Calculated properties

- CsAgCdSe2 (I-4m2): mBJ hole mass (harmonic mean over directions) 0.842 m_e, median energy of the optical transitions 6.070 eV
- C14H8Se2 (P21/c), +2% (100) biaxial strain: LDA hole mass (harmonic mean over directions) 3.203 m_e
- ZnTe (P6422), P = 2 GPa: TASK hole mass (harmonic mean over directions) 0.320 m_e; vs expt.: ZnTe (F-43m) at ambient pressure: hole mass 0.6 m_e (300 K)
- ordered GeSe0.5Te0.5, two-dimensional crystal: PBEsol hole mass (harmonic mean over directions) 0.121 m_e
- ordered Sr0.5Ca0.5Se2 (P4/nbm): BLYP+D3 hole mass (harmonic mean over directions) 0.436 m_e
- Cs4CdSc2Cl12 (R-3m), +1.12% shear strain between [11-20] and [1-100]: PBEsol (remark: doubtful) hole mass (harmonic mean over directions) 1.707 m_e
- CaB2F8 (P-3m1), +1.6% biaxial strain in the (0001) plane: r2SCAN+rVV10 (remark: doubtful) hole mass (harmonic mean over directions) 7.823 m_e
- InSbS3 (P3m1): TASK hole mass (harmonic mean over directions) 0.896 m_e